Simulation summary

Task: estimate the r²SCAN+rVV10 result for NbTe₃ (Cmcm, orthorhombic).
Answer: calculated band gap 0.00 eV